Simulation summary

We ran PET-MAD-S 1.6 (machine-learned potential) on CuAu-I ordered In0.5Ga0.5As and found that its atomic volume is 25.6 Å^3/atom.